Computed values

Q: What does r2SCAN+rVV10 give for indium aluminum arsenide (InAl4As5) [I-4]?
A: The formation enthalpy is -0.56 eV atom⁻¹.

Q: What does DFT-r2SCAN give for Li4Be2P2Se [P-3m1] (carriers: holes, per-atom: 0.1)?
A: The superconducting T_c at 0.1 holes/atom (r2SCAN) is 7.2 K, the r2SCAN-based critical temperature for superconductivity in anisotropic theory under p-type doping of 0.1 holes per atom is 9.4 K, the EPC constant λ at a p-type doping level of 0.1 holes/atom (r2SCAN) is 0.90 and the logarithmic average frequency of the Eliashberg function α²F(ω) from r2SCAN with 0.1 doped holes per atom is 9.8 meV.

Q: What does DFT-r2SCAN give for Sc4O4Se3 [Amm2]?
A: The ρ_calc is 4.75 g/cm³, the ΔE vs. competing phases is 49 meV per atom and the cohesive energy of the solid is 6.07 eV atom⁻¹.

Task: estimate the DFT-r2SCAN result for lanthanum aluminum sulfide (La9Al5S21) [R3] (remark: without LO-TO splitting).
Answer: ω_max(Γ) 487 cm⁻¹

Task: estimate the r2SCAN+rVV10 result for BiMgCdAlTe2 [R3m].
Answer: ρ_calc 5.61 g/cm³ and cohesive energy of the solid 2.87 eV atom⁻¹

Q: What does DFT-r2SCAN give for technetium silicide (TcSi2) [P6222]?
A: The formation enthalpy is -0.30 eV atom⁻¹.

Q: What does r2SCAN+rVV10 give for barium manganese telluride (BaMn2Te5) [P4/nmm]?
A: The formation enthalpy is -0.69 eV atom⁻¹.

Q: What does r2SCAN+rVV10 give for scandium chromium sulfide (Sc6CrS8) [I4/mmm] (remark: the magnetic order is undecided)?
A: The net spin moment is 0.26 μ_B/atom.

Task: estimate the DD-RSH-CAM with spin-orbit coupling result for aluminum niobate [I41md].
Answer: calculated band gap 4.69 eV

Q: What does r2SCAN, from the optical spectrum give for TiTaN2 [P63/mmc]?
A: The plasma frequency of the conduction electrons is 4.36 eV.

Task: estimate the r2SCAN+rVV10 result for Ti3Ru3SiP2 [P-62m].
Answer: net spin moment 0.00 μ_B/atom

Task: estimate the DFT-r2SCAN result for the (011) surface of CrRuB4 [Pmma] (no spin).
Answer: work function Φ 4.48 eV

Q: What does DFT-r2SCAN give for hafnium zirconium oxide (HfZrO2) [P321]?
A: The ρ_calc is 9.90 g/cm³, the ΔE vs. competing phases is 42 meV per atom, the cohesive energy of the solid is 7.28 eV atom⁻¹ and the N(E_F) is 0.02 per eV per atom.

Task: estimate the optB86b-vdW result for TlBi3Te2I6 [C2].
Answer: formation enthalpy -0.40 eV atom⁻¹

Task: estimate the DFT-r2SCAN result for strontium mercury titanium oxide (SrHg3Ti4O12) [R-3].
Answer: ρ_calc 7.67 g/cm³ and cohesive energy of the solid 5.25 eV atom⁻¹

Q: What does DFT-r2SCAN give for the (010) face of lanthanum thulium scandium oxide (LaTmSc2O6) [Pmc21] (remark: 4f levels left out)?
A: The E_vac − E_VBM is 5.45 eV.

Task: estimate the DD-RSH-CAM with spin-orbit coupling result for potassium mercury tin telluride (K2HgSnTe4) [I-4].
Answer: calculated excess of the smallest direct bandgap over the fundamental bandgap at the DD-RSH-CAM level 0.01 eV

Q: What does r2SCAN+DMFT at 600 K with a fixed double counting give for calcium manganese boride (CaMnB4) [P4/mmm]?
A: The change in resistivity ρ on lowering the assumed scattering rate from Γ to Γ/10 is 39 %, the S²σ (paramagnetic, DMFT, T = 600 K) is 0.9 μW/(cm K²) and the electronic thermal conductivity κ_e in the paramagnetic state at 600 K from DMFT is 10.4 W/m-K.

Q: What does DFT-r2SCAN give for calcium niobium nitride (CaNbN2) [R-3m]?
A: The root-mean-square Fermi speed ⟨v_F²⟩^(1/2) is 5.37 10⁵ m/s, the unscreened plasma frequency along a is 5.53 eV, the Drude plasma frequency for E ∥ b is 5.53 eV and the plasma frequency along the c axis is 3.66 eV.

Q: What does revTPSS give for intermetallic GaAl3 [Pm-3m]?
A: The calculated band gap is 0.00 eV.

Task: estimate the DFT-r2SCAN result for strontium nickel aluminum silicide (SrNiAl4Si2) [R-3m].
Answer: volume per atom 19.6 Å³/atom

Q: What does r2SCAN+U give for hollandite titanium dioxide [I4/m]?
A: The formation enthalpy is -3.24 eV atom⁻¹.
Measurements on TiO2 (phase not stated) find a formation enthalpy of -939.7 kJ/mol (298.15 K).

Task: estimate the Meep, on r2SCAN with the gap of HSE06 result for zinc chromium tin nitride (Zn5CrSn5N12) [Pc].
Answer: 193 nm extinction ratio as a wire-grid polarizer 45.7 dB and WGP transmission T (λ = 193 nm) 27 %

Q: What does r2SCAN+rVV10 give for the (0001) face of bismuth platinum telluride (Bi4PtTe3) [R3m]?
A: The surface energy per unit area is 0.27 J/m^2.

Q: What does HSE06, with r2SCAN's spin-orbit correction give for Ruddlesden-Popper Ba2SnO4 [I4/mmm] (wavelength: 193, thickness: 2000, diameter: 80, bias: 5, gap: HSE06, bands: semilocal)?
A: The calculated absorber energy bandgap (E_g) in the photodiode is 4.45 eV.

Q: What does DFT-HSE06 give for Ti3GeO8 [C222]?
A: The net spin moment is 0.00 μ_B/atom.

Q: What does r2SCAN+U give for the (100) face of bismuth iron gallium oxide (Bi3Fe2GaO9) [Cc]?
A: The surface energy per unit area is 0.69 J/m^2.

Q: What does DFT-PBEsol give for the (112) surface of Fe3Be2Si3 [P4/mmm] (no spin)?
A: The surface energy per unit area is 2.53 J/m^2.

Task: estimate the DFT-r2SCAN result for Be2AlNbO6 [R-3].
Answer: net spin moment 0.00 μ_B/atom

Q: What does DFT-HSE06 give for CuAu3Ga2Al2Te8 [P2/m]?
A: The calculated smallest direct band-gap energy E_g,dir is 1.28 eV.

Q: What does a learned potential, Reuss's bound at 300 K, on a structure that the potential relaxed and DFT didn't give for MnAl2Te4 [I-4]?
A: The Reuss bulk modulus at room temperature from a machine-learning interatomic potential is 32.6 GPa.

Q: What does r2SCAN+rVV10 give for NaBaTiNbO6 [R3m]?
A: The net spin moment is 0.00 μ_B/atom.